Calculations on W impurity at the bcc Mo Σ5 (310)[001] symmetric tilt GB (replacing Mo, 3.19 solute atoms per nm²) with LAK + Landauer transport (remark: the same calculation in r2SCAN missed its lab check on pure metals' clean boundaries; the solute hardly binds there; the solute's site lies off the boundary plane; may not be converged) yield a specific resistance added to the clean boundary's of 0.023 fΩ m², a specific resistance of 0.726 fΩ m², a mean electron reflection probability of 46.2 % and a Landauer conductance per area of 0.6369 ×10¹⁵ S/m².